First-principles data

formula & symmetry & case & functional & remark & result \\
\hline
orthorhombic ordered Hf0.5Ti0.5WO4 & Imm2, orthorhombic & - & LDA & - & density of states within about 0.4 eV of the Fermi level 0.422 states/eV per atom \\
trigonal MgLaPt2Al2 & P-3m1, trigonal & substitutional manganese impurity at the magnesium site, 1/6 substitution & rMS-RPBEl & - & density of states within about 0.4 eV of the Fermi level 0.562 states/eV per atom; spin polarisation near the Fermi level -4.20 %; net spin moment of the cell 3.581 μB; largest spin moment on one atom 3.756 μB \\
tetragonal HfTaSe & P4/nmm, tetragonal & substitutional tungsten impurity at the tantalum site, 1/8 substitution & MS-B86bl & - & density of states within about 0.4 eV of the Fermi level 0.507 states/eV per atom \\
orthorhombic TiNbW4N6 & Pmm2, orthorhombic & neutral vacant titanium site, periodic cell with 48 atoms & vdW-DF-cx & - & density of states within about 0.4 eV of the Fermi level 0.365 states/eV per atom \\
rhombohedral Y8Si3Te3Se & R-3m, rhombohedral & neutral vacant tellurium site, periodic cell with 30 atoms & r2SCAN & - & density of states within about 0.4 eV of the Fermi level 0.445 states/eV per atom \\
Ta4W3Ir & Pmmm & Hf substituting for Ta (next to 8 W), 12.5% Hf & HSE12s & - & density of states within about 0.4 eV of the Fermi level 0.451 states/eV per atom \\
orthorhombic La2CuO4 & Cmce, orthorhombic & substitutional cobalt impurity at the copper site, 1/4 substitution & r2SCAN & doubtful: the cells may be in different spin or electronic states, so their differences needn't come from the stated change & density of states within about 0.4 eV of the Fermi level 0.040 states/eV per atom \\
monoclinic ordered Ba0.5Ca0.5Mn2Bi2 & Pm, monoclinic & - & optB88-vdW & not the ground state & density of states within about 0.4 eV of the Fermi level 0.743 states/eV per atom; spin polarisation near the Fermi level -20.18 %; largest spin moment on one atom 3.832 μB \\
tetragonal Ru4Al3B2 & P4/mmm, tetragonal & neutral vacant aluminum site (next to 2 Al, 4 B and 8 Ru), periodic cell with 36 atoms & optB88-vdW & - & density of states within about 0.4 eV of the Fermi level 0.431 states/eV per atom \\
orthorhombic AuCu4Sn3 & Pmm2, orthorhombic & neutral vacant tin site (site 1 of 3), periodic cell with 32 atoms & r2SCAN & - & density of states within about 0.4 eV of the Fermi level 0.408 states/eV per atom \\
Hf3Zn2In & P4/mmm & - & LDA & - & density of states within about 0.4 eV of the Fermi level 0.765 states/eV per atom \\
trigonal Ru2BiO6 & P-31m, trigonal & - & r2SCAN & - & density of states within about 0.4 eV of the Fermi level 0.761 states/eV per atom \\
Lu8C3N & R-3m & - & r2SCAN & - & density of states within about 0.4 eV of the Fermi level 0.495 states/eV per atom \\
monoclinic Ti5Ir6Zn & C2/m, monoclinic & neutral antisite zinc on the iridium sublattice (next to 4 Ir, 6 Ti and 2 Zn), periodic cell with 24 atoms & rev-vdW-DF2 & - & density of states within about 0.4 eV of the Fermi level 0.717 states/eV per atom \\
ZrNbW4 & F-43m & neutral Nb-on-W antisite, 24-atom cell & HSE06 & - & density of states within about 0.4 eV of the Fermi level 0.353 states/eV per atom \\
Pt2CuGa & P4/mmm & neutral Ga vacancy, 32-atom cell & r2SCAN & - & density of states within about 0.4 eV of the Fermi level 0.329 states/eV per atom \\